Calculated properties

Within MS-PBEl, Te (space group Pm-3m, No. 221) (pressure: 4.5 GPa) is found to have a calculated band-gap energy of 0.00 eV. In the lab, Te (hexagonal, P3121) at ambient pressure shows a band gap of 0.34 eV.

Ta5V (space group P4/mmm, No. 123) (uniaxial strain ∥ [110]: +3%) was studied in DFT (r2SCAN), where its V/N equals 17.4 A^3/atom.